Calculated properties

* aqueous cleavage of the Sn-O bond of Sn(OH)3-OIn(OH)2(H2O) (a cluster model of an oxide of In, Ga, Zn or Sn, such as IGZO or ITO) by H3PO4, plus 3 explicit H2O, etchant conc. 1 M, route beginning with attachment of the incoming group to the metal: ωB97M-V/SMD//B3LYP-D4 (remark: this method missed its lab check; includes the metal's uptake of water; the metal may hold too few waters; forms with a further bridge, which can be much lower, were left out) E_elec(PC) rel. to isolated reactants -183.9 kJ/mol
* atomic O adsorbed on Ru(0001), with a quarter layer of O in hcp hollows (2×2), adsorbate surface density 0.99 × 10¹⁸ m⁻²: RPBE (remark: a bond of the surface opens) shortest O(adsorbate)-Ru(surface) bond length 1.99 Å
* CH adsorbed on Al/Co-terminated CoAl(110): RPBE//rev-vdW-DF2 (remark: the same calculation in rev-vdW-DF2 missed its lab check) formation energy relative to CH4(g) and H2(g) 1.24 eV
* gas-phase dissociation AsH2(OEt) → AsH2 + OEt: B2GP-PLYP-D3(BJ)//ωB97X-D3(BJ) (remark: not checked against measurements; a structure keeps a stray imaginary mode) bond dissociation energy at 0 K 2.85 eV
* amorphous HfO2/amorphous Al2O3 heterostructure, Hf atom (bonded to 5 O at 1.98 to 2.25 Å; 2.3 Å from the defect's centre; 2.0 Å into the amorphous HfO2 from the interface) at an O vacancy (charge +2; 3.1 Å into the amorphous HfO2 from the interface) in a stack: r²SCAN ΔSCF on HSE06 geometries (remark: atoms' shifts narrowly missed their lab check; one small model of the interface; the frozen core made Hf's shifts 21% too large in test molecules) Hf 4f binding energy shift with respect to the same atom without the defect 1.21 eV
* gas-phase reaction TaCl4I → TaCl3I + Cl: a collision-limit estimate on r²SCAN-D4//PBE0-D3(BJ) (remark: not checked against measurements) log10 of the upper limit to the high-pressure-limit rate constant (s⁻¹) at 200 °C -22.0, log10 of the upper limit to the high-pressure-limit rate constant (s⁻¹) at 300 °C -15.1, log10 of the upper limit to the high-pressure-limit rate constant (s⁻¹) at 400 °C -10.3
* NH2/NH-terminated β-Si3N4(0001) (6.0 and 6.0 nm⁻², respectively), etch step (*N)2(*NH)Si(NH2) + HF(g) → (*N)(*NH)SiF(NH2) + *NH (HF breaking the Si-N back bond (to *N)), lateral cell area of 1.50 nm²: ωB97M-V//r²SCAN+rVV10 (remark: r2SCAN+rVV10 missed its lab check on barriers; a higher saddle may lie on the way) ΔE‡ relative to the adsorbed state 1.84 eV, saddle-point energy relative to the separated reactants 1.16 eV
* vacancy of S in free-standing monolayer PdS2 (pentagonal): HSE06 (remark: such values missed their lab check) trap level Et − Ev (-/2-) 2.71 eV, trap depth Ec − Et (-/2-) -0.52 eV, vacuum-referenced (-1/-2) charge transition level -3.49 eV
* gaseous MgI2⁺, doublet, cation of: magnesium diiodide: ωB97X-D3(BJ) zero point energy (ZPE) 0.047 eV
* Si(111) with a single hydrogen atom chemisorbed on each first-layer silicon atom, etch step (*Si)3Si• + CCl4(g) → (*Si)3SiCl + CCl3(g) (the dangling bond taking Cl from CCl4), periodic slab with a lateral area of 1.15 nm²: r²SCAN+rVV10 (remark: its k-points omit Γ, so the gap may be too wide) energy of the highest occupied state of the initial slab, referenced to vacuum -5.06 eV, E_LUMO − E_vac of the slab before reaction -3.96 eV, slab HOMO energy vs. vacuum after reaction, with any gas-phase product removed -5.25 eV, lowest unoccupied eigenvalue of the reacted slab, referenced to the vacuum level, with no gas-phase products present -3.83 eV
* the aqueous cleavage of the Si-O bond of Si(OH)3-OSiH3 (a cluster model of SiO2) by water, 6 further explicit waters, in pure water, associative path: PBE0-D3(BJ)/SMD//B3LYP-D4 (remark: this method missed its lab check) G(reactant complex) − G(separated reactants) at 25 °C 2.4 kJ/mol, relative Gibbs energy of intermediate 1 (adduct, 25 °C, separated reactants = 0) 72.2 kJ/mol, second-intermediate free energy referenced to the free reactants (adduct, 25 °C) 71.5 kJ/mol, Gibbs free energy change from the separated reactants to the product complex at 25 °C 15.8 kJ/mol
* Pca2_1 ZrO2 (011) slab in vacuum (8 cation layers), polar c axis, 38 Å² surface cell with 3 H2O adsorbed per face and 1 H⁺ moved from the P+ face to the P− face: r²SCAN+rVV10 (remark: not checked against measurements) average cation–H2O bond length for 1-fold coordinated H2O on the positive polar surface 2.20 Å, average Bader charge qB of H2O attached to 1 cation on the positively polarised face 0.00 e